The point defect Ga_Ru in Ba2 La1 O6 Ru1 (space group R-3) (1 in every 4 substituted) was studied in r2SCAN+rVV10 (remark: not the ground state), where its net spin moment of the cell equals 7 μB and its largest spin moment on one atom equals 1.568 μB.